Q: What does r2SCAN on HSE06 geometries give for a nearest-neighbor S_O–Cu_i pair in monoclinic hafnium dioxide (charge +2, spin 1/2, on the O site with 3 Hf at a mean 2.08 Å, about C1 symmetry, nucleus: Hf with 7 O at 2.04 to 2.20 Å, 3.0 Å from the atom with the most spin)?
A: The net spin on the atom (in its Voronoi cell) is -0.002 electrons.

Q: What does HSE06 give for a nearest-neighbor Mg_Zr–Ta_Zr pair in baddeleyite (zirconium oxide) (charge -2, spin 1/2, about C1 symmetry, nucleus: Ta with 7 O at 2.00 to 2.25 Å, part of the defect and with the most spin)?
A: The net spin on the atom (in its Voronoi cell) is 0.643 electrons, the net s spin on the atom (in its PAW sphere) is 0.082 electrons, the net p spin on the atom (in its PAW sphere) is 0.001 electrons, the net d spin on the atom (in its PAW sphere) is 0.638 electrons and the net f spin on the atom (in its PAW sphere) is 0.001 electrons.

Q: What does DD-PBE0 on HSE06 geometries give for C on Si's site next to Cl on C's site in 4H-SiC (P63mc) (4H polytype, charge +2, spin 1/2, on the hexagonal site of Si and the quasi-cubic site of C, about Cs symmetry, nucleus: Si with 4 C at 1.87 to 1.92 Å, 2.8 Å from the atom with the most spin, mean of 2 alike)?
A: The net spin on the atom (in its Voronoi cell) is 0.010 electrons.

Q: What does PBEsol on HSE06 geometries give for Co_Ge in germanium (at the measured lattice, charge 0, spin 1/2, about C3v symmetry, nucleus: Ge with 4 Ge at 2.44 to 2.46 Å, 3.99 Å from the atom with the most spin, mean of 3 alike) (remark: another electronic state than HSE06's; may be spin-contaminated)?
A: The net spin on the atom (in its Voronoi cell) is 0.010 electrons.

Task: estimate the PBEsol on HSE06 geometries result for F on O's site next to Hf on Y's site in cubic Y2O3 (Ia-3) (charge -2, spin 1, on the Y site with 6 O at a mean 2.28 Å, about C1 symmetry, nucleus: Y with 6 O at 2.24 to 2.39 Å, 3.79 Å from the atom with the most spin).
Answer: net spin on the atom (in its Voronoi cell) 0.128 electrons

Q: What does r2SCAN on HSE06 geometries give for a nearest-neighbor C_O–Ti_Hf pair in hafnium zirconate (#7) (polar orthorhombic phase, Hf and Zr in alternate (001) planes, charge -1, spin 1/2, on the O site with 2 Hf and 1 Zr at a mean 2.11 Å, about C1 symmetry, nucleus: Ti with 1 C at 1.90 Å and 6 O at 2.06 to 2.42 Å, part of the defect, 1.9 Å from the atom with the most spin) (remark: this charge is never the stable one)?
A: The net spin on the atom (in its Voronoi cell) is 0.090 electrons.

Task: estimate the PBEsol on HSE06 geometries result for a nearest-neighbor Mg_Si–O_i pair in β-trisilicon tetranitride (charge -1, spin 1/2, about Cs symmetry, nucleus: Si with 4 N at 1.71 to 1.79 Å, 2.5 Å from the atom with the most spin, mean of 2 alike).
Answer: net spin on the atom (in its Voronoi cell) 0.010 electrons

Q: What does r2SCAN on HSE06 geometries give for Os_Sn in cassiterite (stannic oxide) (charge +3, spin 1/2, about D2h symmetry, nucleus: Sn with 6 O at 2.03 to 2.23 Å, 3.8 Å from the atom with the most spin, mean of 4 alike)?
A: The net spin on the atom (in its Voronoi cell) is 0.002 electrons.

Task: estimate the PBEsol on HSE06 geometries result for a nearest-neighbor Mn_Ga–Be_i pair in gallium(III) nitride (charge +2, spin 2, about Cs symmetry, nucleus: Mn with 4 N at 1.93 to 2.21 Å, part of the defect and with the most spin).
Answer: net spin on the atom (in its Voronoi cell) 3.604 electrons

Q: What does PBEsol on HSE06 geometries give for Rh on In's site in bixbyite In2O3 (Ia-3) (charge +1, spin 1/2, on the In site with 6 O at a mean 2.18 Å, about Ci symmetry, nucleus: In with 6 O at 2.11 to 2.29 Å, 3.34 Å from the atom with the most spin, mean of 2 alike)?
A: The net spin on the atom (in its Voronoi cell) is 0.011 electrons.

Task: estimate the PBEsol on HSE06 geometries result for C on As's site next to a vacancy of As in zinc-blende GaAs (F-43m) (charge -1, spin 1/2, about C1 symmetry, nucleus: Ga with 3 As at 2.48 to 2.49 Å, with the most spin) (remark: this charge is never the stable one).
Answer: net spin on the atom (in its Voronoi cell) 0.324 electrons

Q: What does r2SCAN on HSE06 geometries give for a nearest-neighbor Bi_Si–Si_i pair in elemental silicon (charge 0, spin 1/2, about Cs symmetry, nucleus: Si with 4 Si at 2.29 to 2.45 Å and 1 Bi at 3.06 Å, part of the defect, 3.06 Å from the atom with the most spin)?
A: The net spin on the atom (in its Voronoi cell) is 0.060 electrons.

Q: What does PBEsol on HSE06 geometries give for Ge on P's site in zinc-blende GaP (F-43m) (charge 0, spin 1/2, about C1 symmetry, nucleus: P with 4 Ga at 2.35 to 2.37 Å, 3.91 Å from the atom with the most spin) (remark: sensitive to the k-mesh)?
A: The net spin on the atom (in its Voronoi cell) is 0.040 electrons.

Task: estimate the r2SCAN on HSE06 geometries result for Ru_Ti in rutile (titania) (charge +3, spin 1/2, about Cs symmetry, nucleus: Ru with 6 O at 1.74 to 2.13 Å, part of the defect and with the most spin).
Answer: net spin on the atom (in its Voronoi cell) 0.699 electrons

Q: What does HSE06 give for Si on In's site next to interstitial H in zinc-blende InP (F-43m) (charge +1, spin 1/2, about C3v symmetry, nucleus: In with 4 P at 2.55 to 2.56 Å, 6.23 Å from the atom with the most spin, mean of 3 alike) (remark: this charge is never the stable one)?
A: The net spin on the atom (in its Voronoi cell) is 0.004 electrons, the net s spin on the atom (in its PAW sphere) is 0.001 electrons and the net p spin on the atom (in its PAW sphere) is 0.003 electrons.

Task: estimate the r2SCAN on HSE06 geometries result for Os_C in diamond (carbon) (charge -1, spin 1/2, about C3v symmetry, nucleus: C with 4 C at 1.54 to 1.56 Å, 3.08 Å from the atom with the most spin, mean of 3 alike).
Answer: net spin on the atom (in its Voronoi cell) 0.005 electrons